[BEEF-vdW] BaPt2Ga2 (P4/nmm), neutral Ba monovacancy, relative to the pure elements, supercell of 30 atoms (remark: doubtful: it includes the strain energy of another functional's geometry): formation energy = 2.87 eV
[HSE12] KPbBr3 (Cmcm): computed band gap = 3.94 eV
[rev-vdW-DF2] TaSn2S2Se4 (C2/m): volume = 24.4 Å³/atom
[PBEsol] PuIn(101) slab (P4/mmm), thickness t = 10.5 Å: net magnetic moment = 2.88 μB/atom
[LDA] ZrSn3S5Te3 (P3m1), I substituting for S (site 1 of 5), substituted fraction x = 1/15 (remark: doubtful: it includes the strain energy of another functional's geometry): substitution energy = -0.04 eV
[r²SCAN+rVV10] Ta4Mo3(100) slab (C2/m), thickness t = 15.2 Å (remark: doubtful: it includes the strain energy of another functional's geometry): surface energy = 3.34 J/m2
[r2SCAN] LuNbO4 (I41/amd): volume = 14.1 Å³/atom
[r2SCAN] TaNi5 (P2/m): computed band gap = 0.00 eV